orthorhombic MnW2B2 (space group Cmmm), (061) slab; DFT (r2SCAN); workfunction 4.76 eV
orthorhombic Pt3Ge2 (space group Pnma), (210) slab; DFT (r2SCAN); workfunction 4.99 eV
V3Tc3MnRu (space group P4mm), (110) surface; r2SCAN+rVV10; workfunction 4.78 eV
monoclinic Ti2Hf2C3 (space group C2/m), (201) slab; DFT (r2SCAN); workfunction 3.43 eV